First-principles data

Within rev-vdW-DF2, the reaction Ru(CH2CHCH2)2(cod)* + H* → Ru(CH2CHCH2)(cod)* + CH3CHCH2* on Ru(0001) precovered with 10.1 H per nm² (1.59 nm² cell, cod: 1,5-cyclooctadiene) (remark: this method missed its lab check on clean surfaces' barriers; the search may have missed a lower arrangement of the layer; only an estimate, as no saddle converged) is found to have an activation barrier from the separately adsorbed reactants of 1.29 eV.